{"compound": "NbCu3Se2S2", "space_group": "Cmm2, no. 35", "method": "r2SCAN", "E_form [eV per atom]": -0.7}
{"compound": "Sb3Te2S8", "space_group": "C2/m, no. 12", "method": "r2SCAN+rVV10", "interband imaginary permittivity ε″ at 0.5 eV": 11, "interband imaginary permittivity ε″ at 0.75 eV": 5.7, "interband imaginary permittivity ε″ at 1 eV": 3.9, "interband imaginary permittivity ε″ at 1.25 eV": 6.6, "interband imaginary permittivity ε″ at 1.5 eV": 13, "interband imaginary permittivity ε″ at 2 eV": 11}
{"compound": "InZn2AsO6", "space_group": "C2/c, no. 15", "method": "r2SCAN", "calculated band gap [eV]": 2.0}
{"compound": "Sb3O7", "space_group": "Imma, no. 74", "method": "r2SCAN", "DOS at EF with SOC [per eV per atom]": 0.06}